{"compound": "PtPd8Se", "space_group": "Cmmm, No. 65", "method": "GGA-PBE", "net moment [μB per atom]": 0.09}
{"compound": "Na4SrP2", "space_group": "R-3m", "method": "LAK", "net moment [μB per atom]": 0.00}